According to r2SCAN, MgHfZn17 (R3m) has a g(E_F) of 0.21 per eV per atom.
According to r2SCAN, Ir4PtGa5 (P4/mmm) has a per-atom electron population of the occupied Ir(5d) states of 8.1, a centroid of the occupied Ir 5d PDOS (E_F = 0) of -3.30 eV, a per-atom electron population of the occupied Pt(5d) states of 9.0, a centroid of the occupied Pt 5d PDOS (E_F = 0) of -4.04 eV, a per-atom electron population of the occupied Ga(4s) states of 1.0 and a centroid of the occupied Ga 4s PDOS (E_F = 0) of -8.42 eV.
According to r2SCAN, MnFePt2 (P4/mmm) has a G-modulus of 94.5 GPa, a modulus of elasticity of 244 GPa, a ν of 0.29, a mass per unit volume of 14.6 g cm⁻³, an incompressibility K of 196 GPa and a Ranganathan–Ostoja-Starzewski anisotropy index of 0.50.
According to r2SCAN, Au2MnGe (Pmma) has an average volume of gold atoms by Bader partitioning of 21.1 Å3, an average volume of manganese atoms by Bader partitioning of 11.1 Å3 and an average volume of germanium atoms by Bader partitioning of 17.6 Å3.
According to r2SCAN, Co6AgP4 (P-6m2) has an orbital-resolved DOS at E_F for Co 3d (eV⁻¹ per Co atom) of 0.30, an orbital-resolved DOS at E_F for Ag 4d (eV⁻¹ per Ag atom) of 0.029 and an orbital-resolved DOS at E_F for P 3p (eV⁻¹ per P atom) of 0.081.
At the r2SCAN level, Pb4LuSb3O13 (R3m) shows a computed minimum vertical band gap in the presence of SOC of 2.03 eV.
According to r2SCAN, Y3Cu4Au2 (C2/m) has a g(E_F) of 0.54 per eV per atom.
At the r2SCAN+U level, Ba2Ti6O13 (C2/m) shows a ΔE to next VB (same spin) of 0.04 eV.
At the r2SCAN level, CoNi14As (Amm2) shows a shortest Ni–Ni distance of 2.45 Å, a minimum cobalt–nickel bond distance d_min of 2.46 Å and a minimum cobalt–arsenic bond distance d_min of 2.47 Å.
At the r2SCAN level, Rb8Ga5H15 (Fd-3) shows an E_hull of 9 meV/atom, an E_coh of 2.25 eV per atom and a mass per unit volume of 3.01 g cm⁻³.
At the r2SCAN level, YInGa2 (P4/mmm) shows a formation energy from the elements of -0.5 eV per atom.
At the r2SCAN level, Mg3Pd2In4 (C2/m) shows a V/N of 21 Å3/atom.